DFT results

KRb3Ge2As4 in Cm, No. 8
functional: AM05
remark: doubtful: it includes the strain energy of another functional's geometry
formation energy referenced to the Ibam phases of Rb2GeAs2 and K2GeAs2: 2.030 meV atom⁻¹